We ran PBE+D3(BJ) on a Sb dopant on a Sn site in SnTiS$_{3}$Se [P3m1, no. 156] (1 in 4) and found that its lattice constant a is 3.561 Å, its lattice constant c is 11.67 Å, its mean distance from the doped site to its 6 nearest neighbours is 2.594 Å and its change in volume per atom is 0.383 %.